Calculated properties

Q: What does PET-OMat-S (machine-learned potential) give for SrLiSi (P63/mmc)?
A: The mean atomic volume is 24.9 Å3/atom.

Q: What does HSE06 give for NiRhF6 (R-3)?
A: The largest atomic spin magnetic moment is 1.810 μ_B.

Q: What does Tersoff (force field) give for GeSi3 (No. 160) (under biaxial strain of +1.6% in the (0001) plane)?
A: The strain energy is 6.675 meV per atom and the average in-plane stress (σxx + σyy)/2 (tensile > 0) is 3.171 GPa.

Task: estimate the CAM-B3LYP+SOC result for Al2B4As3Sb3 (P3m1).
Answer: calculated minimum direct band gap 3.679 eV